{"formula": "non-crystalline In–Ga–Zn oxide with [In]:[Ga]:[Zn] = 1:3:6", "case": "defect-free, melt-quenched sample 6", "xc": "r2SCAN ΔSCF", "remark": "such values missed their lab check; a learned potential made the glass", "change in the average core-level separation Eb(O 1s) − Eb(In 3d) compared with the In₂O₃ crystal [eV]": 0.14, "change in the average O 1s − Ga 2p binding energy difference relative to crystalline β-Ga₂O₃ [eV]": -0.17, "change in the average core-level separation Eb(O 1s) − Eb(Zn 2p) compared with the ZnO crystal [eV]": -0.26}